1. La₃Co₄Ga₄ intermetallic (I-43m): DFT (r2SCAN) logarithmic volume derivative of the magnetic moment 2.93, hydrostatic bulk modulus 77.9 GPa
2. ZrCr₅P₃ (zirconium chromium phosphide) (P2₁/m): DFT (r2SCAN) logarithmic volume derivative of the magnetic moment 2.72, hydrostatic bulk modulus 136 GPa
3. MnFe₂ZnC (manganese iron zinc carbide) (P4/mmm): DFT (r2SCAN) logarithmic volume derivative of the magnetic moment 1.07, hydrostatic bulk modulus 137 GPa